Simulation summary

[DFT-r2SCAN] Al4EuO12Pr3 (space group C2): hole mass (at 6° from [10−1]) = 3.4 m_e, hole mass (along b) = 4.2 m_e, hole mass (at 6° from [101]) = 9.2 m_e
[r2SCAN+rVV10] Br6CaMgTl2 (space group R-3): electrons per atom (filled shells, Tl 6s) = 2.0, band centre from the valence band top (filled shells, Tl 6s) = -3.25 eV, electrons per atom (filled shells, Tl 6p) = 0.8, electrons per atom (filled shells, Br 4p) = 5.6, band centre from the valence band top (filled shells, Br 4p) = -1.48 eV